Simulation summary

DFT-r2SCAN run on ThMgAu2 in Fm-3m, (110) surface finished: surface energy = 1.12 J/m2
the study of doping limits (r2SCAN, against HSE06's band edges) run on Cu2Ga2Se3S in C2 finished: n-type doping limit below the conduction-band bottom = 0.50 eV, p-type doping limit above the valence-band top = -0.31 eV